{"formula": "Zn2Cu", "sg": "P4/nmm", "case": "(001) plane strained biaxially by -2.4%", "xc": "PET-OMat-S (machine-learned potential)", "cell volume per atom [Å3/atom]": 13.7}
{"formula": "potassium hexafluorotitanate", "sg": "Fm-3m", "measured": "K2TiF6 (P-3m1): refractive index = 1.475 (at 589 nm)", "xc": "HSE06+BSE", "binding energy Eb of the lowest-energy direct exciton [eV]": 4.046, "lowest dipole-allowed exciton energy [eV]": 3.720, "reflectivity R(λ = 589 nm) [%]": 4.604, "index of refraction n for 589 nm light": 1.546}
{"formula": "In2HfZn3", "sg": "P4/mmm", "xc": "hybrid DFT (HSE06)", "cell volume per atom [Å3/atom]": 19.6}
{"formula": "Mg2GeSiAs4", "sg": "I-4", "xc": "DFT (r2SCAN)", "theoretical density [g/cm3]": 3.880, "⟨dNN⟩ [angstrom]": 2.433, "a-axis length [angstrom]": 5.939, "c lattice constant [angstrom]": 10.90, "average distance from the As site to its 4 nearest neighbors [angstrom]": 2.507}